Calculated properties

1. Cs3In2Br9 (P63/mmc), (10-10) surface, ending in half a plane of Cs over Br: r²SCAN+rVV10 γ_surf 0.16 J/m^2